Simulation summary

With dielectric-dependent PBE0, we obtain for Tb$_{0.7}$Hf$_{0.3}$ON$_{0.43}$ on top of 4H-SiC (remark: a learned potential made the glass; 4f levels left out) a calculated band-gap energy of the gate insulator of 3.832 eV.